HSE06 run on C on Si's site with added F near the interface of SiO2 on the polar faces of 4H-SiC, 3.2 Å into the 4H-SiC from interface 1, the Si face, (0001), of 4H-SiC against SiO2 (remark: one site in one model; shallow levels aren't counted; includes a wider rearrangement of the stack; its depth differs with its charge) finished: stable charge with the Fermi level at the VBM of 4H-SiC = 3 e, stable charge with the Fermi level at the CBM of 4H-SiC = -1 e